Computed values

With our DFT code (r2SCAN), we obtain for GaSb incorporating 40% AlSb and 10^19.5 beryllium atoms per cm³, grown at 450 °C with anion share 0.5 under a hydrogen pressure of 10^−3 bar and subsequently heat-treated at 350 °C (remark: an upper limit) a log10 of the compensating charge density in e/cm³ of 12.
With VASP (PBEsol with hybrid band edges), we obtain for N-doped Cu2O (10^18.5 cm⁻³) grown at 750 °C with an anion share of 1 a log10 of the compensating charge density in e/cm³ of 18.85.
Calculations on AlN, doped with 10^16 cm⁻³ Mg, grown at 1400 °C with anion share 1 with our DFT code (r2SCAN) (remark: an upper limit) yield a log10 of the compensating charge density in e/cm³ of 12.
With our DFT code (r2SCAN), we obtain for ZnTe with 10% CdTe, doped with 10^17.05 cm⁻³ P, grown at 900 °C with anion share 0.4 and 10^0 bar of hydrogen, annealed at 400 °C (remark: an upper limit) a log10 of the compensating charge density in e/cm³ of 12.
With our DFT code (r2SCAN), we obtain for Tl-doped SnSe (10^17 cm⁻³) grown at 360 °C with an anion share of 1 (remark: an upper limit) a log10 of the compensating charge density in e/cm³ of 12.
Calculations on Ge, doped with 10^20 cm⁻³ Ga, grown at 900 °C with our DFT code (r2SCAN) (remark: an upper limit) yield a log10 of the compensating charge density in e/cm³ of 12.
With our DFT code (r2SCAN), we obtain for GaSb incorporating 40% AlSb and 10^18 zinc atoms per cm³, grown at 520 °C with anion share 0.5 under a hydrogen pressure of 10^−3 bar and subsequently heat-treated at 350 °C (remark: an upper limit) a log10 of the compensating charge density in e/cm³ of 12.
With HSE06 defect energies in mass action, we obtain for Al-doped 4H-SiC (10^17.8 cm⁻³) grown at 1550 °C with an anion share of 1 (remark: an upper limit) a log10 of the compensating charge density in e/cm³ of 12.